HSE06 gives the Ti_i defect in aluminum nitride (net charge: +2, number of unpaired electrons: 2) a nearest-neighbor Ti–N distance of 2.00 Å, a k_stretch(Ti–N) for the nearest N of 11.4 eV/Å², a d(Ti–N) for the 2nd–3rd nearest N atoms of 2.16 Å, a k_stretch(Ti–N) for the 2nd–3rd closest N atoms to Ti of 6.3 eV/Å², a 4th to 5th shortest Ti–N interatomic distance of 2.25 Å and a radial spring constant between titanium and the 4th to 5th closest nitrogen atoms of 3.3 eV/Å².